We ran r2SCAN meta-GGA on a Ta-for-Zr substitution (Ta<sub>Zr</sub>) (next to 6 Cu and 6 P) in Zr<sub>3</sub>Fe<sub>2</sub>Cu<sub>2</sub>P<sub>4</sub> (space group P-3m1, No. 164) (1 of 9 replaced) and found that its energy of substitution is 2.32 eV.